Compound	Functional	Highest principal lattice thermal conductivity at 300 K from the Peierls–Boltzmann equation with the HSE06 hybrid functional [W m⁻¹ K⁻¹]
pseudobrookite-type TiSc$_{2}$O$_{5}$	hybrid DFT (HSE06)	9.61